Calculated properties

Task: estimate the r2SCAN result for an O atom (bonded to 1 In and 2 Ga; 3.58 Å from the defect) at an O vacancy (charge 0; the missing O was bonded to 1 In and 2 Ga; nearest metals Ga at 1.7 Å, In at 1.9 Å, Ga at 2.4 Å, In at 3.3 Å and Ga at 3.4 Å) in a-InGaZnO4 obtained at a quenching rate of 3 K ps⁻¹ (remark: not checked against measurements; a learned potential made the glass; with the core hole its sign may differ).
Answer: initial-state O 1s binding-energy shift (relative to its element's mean in the defect-free film) -0.01 eV and initial-state O 1s binding-energy shift (relative to the same atom without the defect) -0.07 eV